harmonic transition-state theory on r2SCAN+rVV10//rev-vdW-DF2 predicts that CHC(O)CHCCHC* → CCHCCHCO* + CH* on Ru(0001) (remark: the same calculation in rev-vdW-DF2 missed its lab check on barriers) has a 200 °C forward rate constant, log10(k/s⁻¹) of 10.0, a 300 °C forward rate constant, log10(k/s⁻¹) of 10.7, a 400 °C forward rate constant, log10(k/s⁻¹) of 11.2 and a base-10 logarithm of the per-site reverse rate constant in s⁻¹ at 300 °C and unit coverages of 2.4.

HSE06 ΔSCF on r2SCAN geometries gives Al on Sn's site next to Nb on Sn's site in rutile SnO2 (space group P42/mnm) (charge 0, atom: O with 1 Nb at 1.93 Å, 1 Al at 2.09 Å and 1 Sn at 2.11 Å, 1.9 Å from the defect) (remark: such values missed their lab check) an O 1s core-level shift relative to the perfect crystal of 0.03 eV.

r2SCAN with HSE06 band edges predicts that Mn substituting for C in 4H-SiC (space group P63mc) (at the 2a Wyckoff position, CN = 4 (Si), d_avg = 1.89 Å, Δμ_i = 0 for all exchanged species, referenced to the pure elements) (remark: not checked against measurements) has a defect formation energy E^f for a mid-gap Fermi level of 5.58 eV and a favored charge state for the Fermi level at the gap center of 1 e.

RPBE on rescaled r2SCAN geometries gives N at an interstitial site in Rh (space group Fm-3m) (1 bar N2 atmosphere, in the absence of compound formation) (remark: the same calculation in r2SCAN missed its lab check on heats of solution) a log10 of the nitrogen solubility (atoms per host atom) at 100 °C of -30.6, a log10 of the nitrogen solubility (atoms per host atom) at 400 °C of -18.9 and a log10 of the nitrogen solubility (atoms per host atom) at 800 °C of -13.4.

r2SCAN+rVV10 predicts that the etch step (*O)2SiF2 + HCl(g) → (*O)SiClF2 + *OH (HCl breaking the Si-O back bond; once the site has reacted with 1 HF) on a-SiO2 (1.4 free OH nm⁻²) (reacting Si: initial d(Si-F) = 1.58, 1.58 Å, d(Si-O) = 1.59, 1.60 Å, 1.60 Å bond broken, 1.45 nm² supercell) (remark: not checked against measurements; one patch of a glass that a learned potential made; one site of one small amorphous model; the surface is metastable, as it has a lower form) has a reactant adsorption energy (negative if bound) of -0.33 eV, an energy of reaction (infinitely separated reactants to product) of 0.19 eV and a reaction energy E_rxn of product formation at the best site located, referenced to infinitely separated reactants of -0.02 eV.

r2SCAN meta-GGA predicts that the coincidence interface of Cu(111) with Ru(0001) (13:12 lattice match, 16.1° rotation, strains of -2.7% and -2.7% in Ru) (remark: an idealized interface) has a closest Cu-Ru contact distance between the two sides of the interface of 2.47 angstrom.

HSE06 (partly with r2SCAN force constants) + T-matrix and Boltzmann transport gives interstitial H in wurtzite BeO (space group P63mc) (charge +1, no free-carrier scattering, 1e20 defects/cm³) (remark: the same calculation in r2SCAN missed its lab check on dopants that give free carriers; the defect's scattering is probably a little low; rough, as an atom is too loosely held to be harmonic) a mean phonon relaxation rate due to defect scattering at 3 THz of 12 ns⁻¹, a mean phonon relaxation rate due to defect scattering at 4 THz of 150 ns⁻¹, a mean phonon relaxation rate due to defect scattering at 6 THz of 160 ns⁻¹, a mean phonon relaxation rate due to defect scattering at 8 THz of 57 ns⁻¹, a mean phonon relaxation rate due to defect scattering at 12 THz of 82 ns⁻¹ and a mean phonon relaxation rate due to defect scattering at 16 THz of 130 ns⁻¹.

B2GP-PLYP-D3(BJ)//ωB97X-D3(BJ) gives the gas-phase dissociative ionization e⁻ + GaBr3(PMe3) → GaBr3 + PMe3⁺ + 2 e⁻ (remark: not checked against measurements) a reaction threshold energy from thermochemistry at 0 K of 9.33 eV.

r2SCAN+rVV10 gives the reaction Ru(CO)3(tmm·H)* + H2 → RuH(CO)3* + tmm·H2 on amorphous Al2O3 surface with 7.2 OH groups per nm² after Ru(tmm)(CO)3 reacts with O-H* to form O-Ru(CO)3(tmm·H)* (cell footprint 1.11 nm²) (remark: not checked against measurements; one patch of a glass that a learned potential made; the precursor's own reaction is doubtful; the slab has a lower form) an activation energy from the adsorbed state of 1.40 eV, a transition-state energy relative to the separated reactants of 1.28 eV, a reaction energy before product desorption, relative to the separated reactants of -0.52 eV, a ΔE_r for non-interacting reactants going to non-interacting products of 1.13 eV, a ΔE_r for non-interacting reactants going to non-interacting products, with the surface annealed of -0.58 eV and an energy cost of desorbing the volatile by-product of 1.66 eV.

r2SCAN meta-GGA predicts that an extra F atom in amorphous Mo2C (in one cell, at the most stable site, with nearby atoms Mo 2.15, Mo 2.16, Mo 2.37 Å away, without zero-point energy) (remark: not checked against measurements; a site's energy may be too low, if the glass itself settled; a most stable site has a host atom moved to another place, and a lower one may have been missed; a learned potential made the glass) has a ΔE_sol per atom from F2(g) at the lowest-energy site of -2.35 eV.

r2SCAN-D4//ωB97X-D3(BJ) predicts that H⁻ production by DEA to gas-phase ZnH(SiH3) with Zn(SiH3) as the neutral fragment (remark: not checked against measurements) has a reaction threshold energy from thermochemistry at 0 K of 2.48 eV.

rev-vdW-DF2 predicts that a two-quintuple-layer α-In2Se3 slab (tetrahedral sides away from the van der Waals gap) during interlayer slip from AbBcA-BaCcB to AbBcA-CbAaC (biaxial strain of +4%, stacking sequence read from the bottom up, capital letters denote anions) (remark: not checked against measurements; rough, as the gap is nearly or fully closed; sensitive to the choice of valence shells) has a FK-model line energy of a shear stacking boundary of 0.684 eV/nm, an energy per unit length of a tensile strain soliton (FK model) of 1.222 eV/nm and a domain wall width w_tensile (FK model) of 4.74 nm.